Relaxed structures from a DFT study of amorphous Ni30Al45O25; melt-quenched

They can include metastable forms, forms that only their symmetry keeps from distorting, and reference structures, such as a clean host or a free molecule. Many lattices were held, and may come from another functional. Learned potentials proposed many of the starting structures, and made any amorphous part.

A cell of the glass (63 Al, 42 Ni and 35 O atoms), relaxed in PBEsol with its volume free:
140
Lattice="12.1122 0 0 0 12.1122 0 0 0 12.1122" pbc="T T T"
Al 11.621 1.125 0.014
O 11.954 2.896 0.093
Al 6.496 4.011 0.089
Ni 7.672 6.355 0.104
O 11.289 7.718 0.148
Al 9.097 11.969 0.217
Ni 8.212 2.408 0.266
Ni 2.339 0.712 0.425
Al 4.866 9.521 0.44
Ni 3.026 4.66 0.515
Al 4.699 0.091 0.636
Al 9.238 4.623 0.566
Ni 2.71 8.66 0.612
Al 1.446 2.939 1.004
Ni 7.288 10.022 1.075
O 10.766 12.097 1.098
Ni 7.081 0.234 1.309
Ni 5.724 2.153 1.428
Al 8.352 8.083 1.504
Al 11.073 6.798 1.597
Ni 3.098 10.765 1.67
Al 2.056 6.63 1.767
Ni 5.958 7.86 1.816
O 10.441 5.16 1.874
Ni 4.343 5.945 2.167
Al 3.764 3.041 2.344
Al 7.073 5.785 2.281
O 0.422 6.921 2.535
O 9.851 7.746 2.492
Al 7.766 2.664 2.582
Al 5.4 10.73 2.718
Al 11.017 11.576 2.72
Al 1.868 0.653 2.772
Al 3.698 8.512 2.75
Ni 4.161 0.71 2.895
Ni 2.043 4.516 2.866
Ni 5.82 4.017 3.084
O 11.632 9.962 3.108
Al 8.034 10.772 3.288
O 9.516 11.866 3.549
Al 10.048 5.025 3.599
O 0.225 0.21 3.686
Ni 6.477 0.591 3.666
Al 10.485 8.777 3.75
Al 6.365 8.492 4.03
Ni 3.246 10.551 4.098
Ni 7.904 4.734 4.23
Ni 5.657 6.28 4.174
Ni 3.127 6.765 4.205
O 11.665 5.031 4.35
Al 0.672 6.58 4.344
Al 0.915 10.465 4.269
Ni 2.309 2.564 4.418
Al 3.79 4.614 4.404
O 9.015 9.498 4.444
Ni 4.84 2.37 4.584
Al 9.051 0.854 4.863
Ni 7.236 2.38 4.931
O 11.508 7.808 4.862
Al 0.209 1.599 4.974
O 10.529 2.07 4.996
Ni 5.975 10.595 4.971
Al 3.519 0.441 5.23
Al 3.841 8.639 5.426
Al 9.231 3.317 5.469
Al 0.768 4.208 5.452
Al 6.005 4.326 5.669
O 11.866 10.261 5.738
Al 7.407 6.555 5.763
O 1.049 5.953 6.097
Al 8.274 9.432 6.119
Al 6.144 0.637 6.154
O 9.594 11.98 6.343
Al 11.425 8.675 6.393
O 0.364 0.61 6.486
Ni 4.78 6.527 6.502
Ni 6.122 8.56 6.464
Al 3.664 2.786 6.565
Ni 4.218 10.638 6.668
Al 11.235 11.538 6.807
Al 2.661 5.848 6.921
O 9.737 8.577 6.926
O 12.05 3.684 7.087
O 9.249 3.802 7.182
O 2.521 3.982 7.319
Ni 6.687 10.727 7.349
Ni 5.94 2.736 7.37
Al 1.895 0.377 7.481
Al 8.407 0.086 7.734
Ni 4.222 0.743 7.652
O 0.361 8.436 7.771
Al 7.672 4.33 7.926
O 10.787 6.075 7.936
Al 10.676 4.284 8.003
Ni 6.927 6.64 8.047
Al 9.252 7.194 8.053
Al 3.98 8.624 8.058
Al 1.201 3.317 8.286
Al 5.13 4.934 8.327
Al 0.284 6.786 8.402
O 11.35 10.819 8.431
O 1.924 6.199 8.532
O 1.342 1.662 8.705
Ni 6.48 0.828 8.829
Al 0.83 9.909 8.819
O 9.645 0.751 8.863
Ni 2.864 10.918 8.863
Al 6.652 8.848 8.988
Al 5.141 11.017 9.033
Al 4.635 2.435 9.303
O 10.536 3.326 9.514
Ni 4.929 7.002 9.604
O 0.907 4.218 9.808
Al 10.665 11.738 9.809
Al 9.1 2.173 9.911
Ni 6.931 3.159 9.865
Al 2.42 5.304 10.053
O 12.015 7.004 10.088
Ni 8.26 7.39 10.08
Al 1.73 0.661 10.156
Ni 6.79 5.528 10.192
Ni 4.238 9.188 10.337
Ni 4.078 0.417 10.503
O 12.07 0.375 10.577
Ni 4.542 4.502 10.609
O 0.703 9.597 10.595
Al 11.58 3.946 10.832
Al 10.357 6.919 10.877
O 9.653 10.837 10.951
Al 8.482 9.476 11.075
Ni 6.235 10.937 11.139
Al 6.47 1.224 11.21
Ni 6.423 8.321 11.347
Al 2.324 10.449 11.251
O 9.828 1.353 11.41
Al 0.77 7.976 11.369
O 10.54 5.198 11.456
Ni 3.067 6.831 11.585
Al 3.802 2.532 11.772
Al 5.257 6.377 12.044

A cell of the glass (63 Al, 42 Ni and 35 O atoms), relaxed in PBEsol with its volume free:
140
Lattice="11.936 0 0 0 11.936 0 0 0 11.936" pbc="T T T"
Al 4.644 2.999 0.113
Al 9.617 8.294 0.062
Al 11.606 2.658 0.267
Ni 11.876 7.51 0.28
Al 2.943 9.296 0.281
O 0.147 11.401 0.348
Ni 11.265 4.88 0.564
Ni 7.523 9.762 0.706
O 7.54 1.466 0.828
Ni 2.847 6.678 0.785
Ni 2.204 2.331 0.903
Ni 5.465 8.179 0.88
Ni 3.468 0.087 1.028
Al 5.05 5.743 0.989
Al 0.293 9.792 1.114
Al 9.368 11.144 1.222
Al 5.898 0.694 1.272
Al 7.771 5.11 1.515
Al 0.788 0.515 1.704
Ni 3.239 4.417 1.782
Ni 9.939 6.483 1.778
Al 7.821 7.779 1.933
Ni 4.938 10.337 1.956
Al 0.773 5.749 2.14
Ni 1.574 8.142 2.146
Ni 4.261 2.191 2.236
Ni 10.457 8.811 2.209
Ni 10.381 1.556 2.439
Al 7.891 2.442 2.367
Ni 0.343 3.074 2.481
Ni 5.864 3.893 2.485
Al 10.033 4.094 2.515
Ni 2.508 10.353 2.463
Al 3.868 7.974 2.659
Ni 6.17 6.383 2.903
Ni 10.653 11.092 3.085
Ni 8.567 9.798 3.246
Ni 6.109 8.725 3.312
Al 4.081 0.188 3.404
Ni 2.126 1.438 3.402
Al 6.562 10.977 3.611
Ni 0.038 7.405 3.659
Ni 6.312 1.374 3.84
Al 2.12 3.802 3.756
Ni 2.306 6.284 3.813
Al 0.503 9.765 3.758
Al 8.8 0.449 3.883
Al 4.381 5.184 3.928
Al 9.553 7.537 3.991
Al 0.153 0.539 4.31
O 9.692 4.153 4.399
Ni 4.056 2.623 4.565
Al 11.262 3.23 4.685
Al 4.337 9.821 4.738
Al 6.221 3.442 4.827
Ni 4.618 7.417 4.814
Ni 2.274 8.527 4.773
Ni 2.227 11.147 4.758
O 8.3 6.707 4.985
O 10.85 7.193 5.272
Al 6.915 7.795 5.449
Ni 5.063 0.066 5.521
O 11.292 1.622 5.527
Al 8.896 10.239 5.522
Al 8.728 5.087 5.572
Al 0.544 6.024 5.605
O 8.756 0.122 5.719
O 11.873 4.343 5.94
Al 2.97 1.075 5.985
O 7.205 4.293 6.038
Ni 2.834 6.333 6.18
Al 7.244 0.974 6.251
Al 3.236 3.987 6.292
O 7.542 9.315 6.433
Al 1.142 10.053 6.539
Al 5.111 5.978 6.7
O 10.175 9.743 6.664
Ni 4.883 2.341 6.872
Al 10.795 7.961 6.91
Al 3.596 8.459 6.969
O 6.616 6.906 7.083
Al 5.928 10.255 7.09
Ni 3.428 10.836 7.101
O 9.439 5.177 7.151
Al 11.32 1.294 7.264
O 11.821 6.373 7.417
O 0.142 11.383 7.387
O 0.371 8.754 7.549
Al 11.074 4.579 7.579
O 6.774 11.747 7.571
O 7.769 2.132 7.673
Al 6.706 3.655 7.724
O 10.507 2.858 7.842
O 9.396 7.637 7.888
O 0.946 1.759 7.973
Al 1.373 7.301 8.063
Al 10.473 10.642 8.242
Al 1.678 0.095 8.278
Ni 4.326 4.373 8.258
Al 8.052 8.748 8.292
O 10.136 0.492 8.438
Ni 3.818 1.133 8.581
Al 8.677 6.102 8.566
O 6.266 9.256 8.552
Al 9.218 2.019 8.708
Ni 3.683 6.725 8.657
Al 5.904 7.497 8.778
Al 6.286 0.898 8.927
O 7.483 4.749 8.909
O 0.367 4.361 8.961
O 8.884 10.101 9.048
Al 2.188 4.902 9.108
O 7.57 7.311 9.436
Al 4.038 10.882 9.411
Al 0.756 2.636 9.522
Ni 2.854 8.901 9.499
Ni 5.136 2.812 9.661
O 9.978 5.469 9.686
O 11.317 10.251 9.818
O 1.22 0.022 9.995
O 7.711 0.483 9.973
O 8.998 2.757 10.343
Ni 2.891 2.999 10.329
Al 0.537 8.951 10.349
Al 6.446 4.652 10.395
Al 11.632 5.804 10.373
Ni 1.781 6.891 10.449
O 11.47 1.802 10.602
Al 8.247 10.739 10.573
Al 11.454 11.881 10.682
Ni 4.114 5.091 10.802
Ni 4.783 0.698 10.89
Al 4.23 7.46 10.882
Al 2.461 0.825 10.987
Al 9.444 4.396 11.071
Al 8.458 1.387 11.302
O 9.647 11.898 11.417
O 7.779 4.829 11.62
Al 5.486 10.354 11.581
Al 1.768 4.594 11.826

A cell of the glass (63 Al, 42 Ni and 35 O atoms), relaxed in PBEsol with its volume free:
140
Lattice="12.0286 0 0 0 12.0286 0 0 0 12.0286" pbc="T T T"
Ni 1.092 2.304 0.243
Ni 1.519 9.555 0.25
O 6.994 9.595 0.175
Al 4.132 2.706 0.312
Al 3.558 11.346 0.356
Al 0.814 0.011 0.739
Al 1.528 5.33 0.825
Al 8.471 9.108 1.029
Al 7.104 3.624 1.218
Al 8.101 6.041 1.219
O 4.968 10.623 1.205
Al 11.349 3.498 1.33
Al 2.834 7.89 1.293
Al 6.742 11.165 1.294
O 4.661 7.579 1.366
O 6.465 5.344 1.46
Al 9.993 11.818 1.473
Ni 9.177 2.198 1.649
Ni 11.75 10.199 1.693
O 8.532 10.777 1.653
Al 10.896 6.108 1.92
O 7.853 7.661 1.884
Ni 0.417 7.842 1.899
O 2.678 11.883 1.899
O 3.746 2.422 2.048
O 2.11 6.47 2.235
Al 4.961 9.16 2.231
Al 5.205 6.19 2.33
Ni 11.742 1.425 2.441
Ni 9.386 4.411 2.367
Al 2.229 1.523 2.5
Al 1.998 10.259 2.568
O 6.256 3.033 2.736
O 6.518 0.12 2.837
O 3.292 9.061 2.812
O 4.031 5.021 3.003
Al 7.369 1.684 3.102
O 6.391 9.526 3.222
Al 4.608 3.365 3.251
Al 10.766 8.816 3.304
Ni 11.599 4.443 3.487
Al 7.487 7.912 3.716
O 9.025 8.905 3.717
Al 10.029 2.559 3.79
Al 2.383 5.625 3.848
O 5.778 7.059 3.776
Al 11.816 11.413 3.864
Ni 11.764 6.824 4.191
O 1.637 10.996 4.152
Al 6.6 11.028 4.214
O 2.372 1.922 4.26
Al 0.702 2.616 4.626
O 8.249 6.424 4.581
Al 9.705 5.365 4.71
O 7.147 1.495 4.952
O 4.617 3.099 4.97
O 8.21 11.124 4.975
Ni 11.041 1.142 5.325
O 3.405 6.125 5.326
Ni 0.698 5.042 5.39
Al 4.98 6.924 5.362
Al 9.036 9.563 5.413
Ni 11.52 9.114 5.474
Al 8.725 0.727 5.563
O 7.374 8.533 5.627
Al 1.554 10.24 5.718
O 5.604 10.917 5.684
Al 5.861 2.247 5.913
Al 3.111 2.409 5.871
Ni 10.683 3.49 5.936
Al 1.125 7.414 6.088
O 4.63 8.487 6.096
O 6.167 6.123 6.421
Al 7.89 6.766 6.368
O 4.451 1.308 6.587
Al 10.634 7.204 6.584
Al 11.172 11.222 6.572
Al 6.134 9.415 6.669
O 2.99 10.697 6.757
Ni 1.174 3.294 6.887
O 6.724 3.408 6.904
Al 2.629 5.328 6.919
Al 4.583 11.604 7.058
Ni 9.619 5.21 7.287
Al 8.483 3.128 7.404
O 4.081 4.325 7.429
Al 3.368 8.777 7.397
Ni 9.883 1.201 7.537
Ni 10.035 9.317 7.538
Ni 0.39 1.173 7.551
Al 5.822 4.829 7.61
Ni 0.117 5.495 7.593
Ni 0.562 9.213 7.646
Al 8.63 11.271 7.983
Al 11.153 3.225 8.234
Al 1.769 11.286 8.323
Ni 1.869 7.25 8.408
Ni 9.074 7.193 8.611
Ni 7.745 9.216 8.584
Ni 6.328 11.255 8.668
Ni 5.02 1.482 8.799
Ni 5.198 9.166 8.896
Ni 11.395 11.13 8.863
Ni 7.66 1.208 9.114
Ni 4.169 7.045 9.095
Ni 1.429 2.853 9.216
Al 3.835 3.677 9.176
Al 6.634 7.29 9.194
Al 11.552 7.323 9.201
Al 8.138 5.064 9.452
Ni 4.044 11.133 9.499
Ni 10.554 5.176 9.553
Al 1.21 5.287 9.679
Ni 9.187 2.937 9.83
Al 9.859 0.531 9.918
Ni 5.702 5.3 9.864
Al 9.827 9.463 9.908
Ni 0.461 9.304 9.983
Al 0.372 0.959 10.127
Al 6.448 3.083 10.11
Al 3.042 1.258 10.21
Al 2.969 8.994 10.169
Al 6.643 9.853 10.526
Al 5.74 0.495 10.666
Ni 1.873 11.22 10.682
Al 11.531 3.473 10.816
Al 9.428 6.757 10.949
Al 3.577 5.912 10.992
Ni 2.457 3.842 11.159
Ni 1.6 7.291 11.175
Ni 11.298 10.996 11.293
Al 8.256 1.514 11.684
Ni 11.623 5.903 11.652
O 9.515 8.49 11.712
O 4.279 0.939 11.805
Ni 10.704 1.464 11.933
Ni 9.377 4.532 11.904
O 6.909 0.329 12.013
O 5.91 3.079 11.955
Al 11.435 8.463 11.967
